DFT results

crystal  symmetry  functional  transverse sound velocity vt of the polycrystalline aggregate [km/s]  Debye temperature from elastic constants [K]
Li2HgGeS2Se2  C2  DFT-PBEsol  1.810  214.3
ZnHgSSe  Cc  Stillinger-Weber (force field)  2.039  236.2
PdPtRhY  Pmmm, #47  DFT-HSE06  2.355  306.7
AuBa2FeN  P4/mmm, #123  DFT-PBEsol  1.989  233.6